Calculated properties

We ran r²SCAN on NiSbTe (P21/c) and found that its interband ε2 (3 eV) is 16 and its interband ε2 (5 eV) is 7.0. When AgPt8Sr3 (R3m) is calculated with r²SCAN, the states at Fermi level with spin-orbit coupling is 0.58 per eV per atom. When NiRbCs2Br6 (P-3m1) is calculated with r2SCAN+U+rVV10, the field gradient Vzz (Br) is 31.4 ×10²¹ V/m², the field gradient's asymmetry (Br) is 0.01, the quadrupole coupling size (Br) is 234 MHz and the highest NQR line (Br) is 117 MHz. When Dy6Ni2Ga (Immm) is calculated with r²SCAN, the absorption of a small sphere in water (400 to 700 nm) is 18 μm²/μm³ and the absorption of a small sphere in water (700 to 1350 nm) is 5.0 μm²/μm³. We ran r²SCAN on Ni3Pt (I4/mmm) and found that its volume is 11.9 Å³/atom. When Ni5RhPt4 (P4/mmm) is calculated with r²SCAN, the formation energy is -0.10 eV/atom. We ran r2SCAN+rVV10 on Ag2PbSnCl6 (R3) and found that its formation energy is -1.03 eV/atom. We ran r²SCAN on Cu5Pd4Ni (P4/mmm) and found that its magnetic moment is 0.07 μB/atom.